When interstitial Co in amorphous GeSe (q = -1, E_F = E_g/2 above the VBM, average of the lowest-energy sites of all cells) is calculated with r2SCAN meta-GGA (remark: not checked against measurements; a learned potential made the glass; charge or spin leaves the guest in some cells), the insertion energy relative to bulk Co is -0.03 eV and the solution energy (atomic Co reference) is -4.66 eV.

We ran HSE06 hybrid DFT on a calcium–silicon defect pair (Ca_Al–Si_Al) in α-Al2O3 (lowest-energy configuration for each charge state) (remark: not checked against measurements) and found that its defect relaxation volume in charge state -2 at E_F = E_VBM is 22.1 Å3, its V_rel (q = -2, E_F = CBM) is 5.7 Å3, its slope of defect formation energy vs. (001) biaxial tensile strain, charge state -2, Fermi level at VBM is -850 meV/%, its strain derivative of the defect formation energy for uniaxial stress along [100] (tensile strain positive), charge state -2, E_F at the VBM, minimum over defect orientations is -324 meV/% and its max. dE_f/dε over orientations (uniaxial stress ∥ [100], tensile ε > 0, q = -2, E_F = E_VBM) is -281 meV/%.